[r2SCAN] Sn2AgCa (space group No. 63): imaginary part of the interband dielectric function at 3 eV = 16, imaginary part of the interband dielectric function at 5 eV = 5.0
[r2SCAN] Ca3PdIn3Ge2 (space group P-62m): imaginary part of the interband dielectric function at 3 eV = 14, imaginary part of the interband dielectric function at 5 eV = 5.4
[r2SCAN] Ti6Zn2CN (space group Fm-3m): imaginary part of the interband dielectric function at 3 eV = 13, imaginary part of the interband dielectric function at 5 eV = 7.4
[r2SCAN] LiY2Ir (space group Fm-3m): imaginary part of the interband dielectric function at 3 eV = 10, imaginary part of the interband dielectric function at 5 eV = 12
[r2SCAN] Pd6MgCa5 (space group No. 71): imaginary part of the interband dielectric function at 3 eV = 5.1, imaginary part of the interband dielectric function at 5 eV = 4.0
[r2SCAN] La2MgIn (space group Pmmm): imaginary part of the interband dielectric function at 3 eV = 9.4, imaginary part of the interband dielectric function at 5 eV = 5.8
[r2SCAN] MgGaSn2 (space group Cmmm): imaginary part of the interband dielectric function at 3 eV = 11, imaginary part of the interband dielectric function at 5 eV = 1.9
[r2SCAN] RuZr4Sc (space group No. 12): imaginary part of the interband dielectric function at 0.5 eV = 70, imaginary part of the interband dielectric function at 0.75 eV = 50, imaginary part of the interband dielectric function at 1 eV = 38, imaginary part of the interband dielectric function at 1.25 eV = 33, imaginary part of the interband dielectric function at 1.5 eV = 31, imaginary part of the interband dielectric function at 2 eV = 26